Within r²SCAN, Sr2Zn7Ga (P-4m2) is found to have an average Bader volume per Sr atom of 19.2 Å³, an average Bader volume per Zn atom of 20.1 Å³ and an average Bader volume per Ga atom of 21.4 Å³.
BaLaInO4 (P21/c) was studied in r²SCAN, where its average Bader volume per Ba atom equals 24.6 Å³, its average Bader volume per La atom equals 19.1 Å³, its average Bader volume per In atom equals 11.3 Å³ and its average Bader volume per O atom equals 14.8 Å³.
Within r²SCAN, PdIn6Ga2O8 (Fm-3m) is found to have an average Bader volume per Pd atom of 22.1 Å³, an average Bader volume per In atom of 16.8 Å³, an average Bader volume per Ga atom of 9.0 Å³ and an average Bader volume per O atom of 13.7 Å³.
Within r²SCAN, CaRhAs2 (P4/nmm) is found to have an average Bader volume per Ca atom of 13.5 Å³, an average Bader volume per Rh atom of 17.8 Å³ and an average Bader volume per As atom of 24.6 Å³.
Within r²SCAN, K3Cd2SbO6 (C2/m) is found to have an average Bader volume per K atom of 17.5 Å³, an average Bader volume per Cd atom of 15.1 Å³, an average Bader volume per Sb atom of 9.5 Å³ and an average Bader volume per O atom of 14.0 Å³.
PtSe2 (R-3m) was studied in r2SCAN+rVV10, where its average Bader volume per Pt atom equals 17.6 Å³ and its average Bader volume per Se atom equals 25.2 Å³.
Within r2SCAN+rVV10, HgIn4Br4 (C2/m) is found to have an average Bader volume per Hg atom of 36.6 Å³, an average Bader volume per In atom of 28.7 Å³ and an average Bader volume per Br atom of 37.8 Å³.
Within r2SCAN+rVV10, Ga2SBr2 (P21/m) is found to have an average Bader volume per Ga atom of 16.4 Å³, an average Bader volume per S atom of 34.1 Å³ and an average Bader volume per Br atom of 38.4 Å³.
antiperovskite Ni3InN was studied in r²SCAN, where its average Bader volume per Ni atom equals 10.8 Å³, its average Bader volume per In atom equals 15.9 Å³ and its average Bader volume per N atom equals 8.2 Å³.
Within r²SCAN, ThPd6Pb (P4/mmm) is found to have an average Bader volume per Th atom of 18.4 Å³, an average Bader volume per Pd atom of 17.4 Å³ and an average Bader volume per Pb atom of 18.6 Å³.
Within r²SCAN, LaNiAgGa2 (P4/nmm) is found to have an average Bader volume per La atom of 22.0 Å³, an average Bader volume per Ni atom of 16.8 Å³, an average Bader volume per Ag atom of 21.4 Å³ and an average Bader volume per Ga atom of 17.7 Å³.
WPt2 (I4/mmm) was studied in r²SCAN, where its average Bader volume per W atom equals 12.8 Å³ and its average Bader volume per Pt atom equals 16.6 Å³.
Sr3CeNp2N6 (C2/m) was studied in r²SCAN, where its average Bader volume per Sr atom equals 17.5 Å³, its average Bader volume per Ce atom equals 17.1 Å³, its average Bader volume per Np atom equals 17.6 Å³ and its average Bader volume per N atom equals 16.3 Å³.
CsCoTiSe3 (P21/m) was studied in r2SCAN+rVV10, where its average Bader volume per Cs atom equals 35.7 Å³, its average Bader volume per Co atom equals 13.2 Å³, its average Bader volume per Ti atom equals 9.9 Å³ and its average Bader volume per Se atom equals 30.6 Å³.
Within r2SCAN+rVV10, FrSn5Cl11 (C2/m) is found to have an average Bader volume per Fr atom of 43.0 Å³, an average Bader volume per Sn atom of 22.9 Å³ and an average Bader volume per Cl atom of 30.9 Å³.
Within r²SCAN, Ag3GeBr2F6 (C2/m) is found to have an average Bader volume per Ag atom of 18.7 Å³, an average Bader volume per Ge atom of 5.5 Å³, an average Bader volume per Br atom of 28.0 Å³ and an average Bader volume per F atom of 14.0 Å³.